Simulation summary

compound  space group  functional  theoretical band gap [eV]
Cu3NiS4  I-42m  hybrid DFT (HSE06)  0.00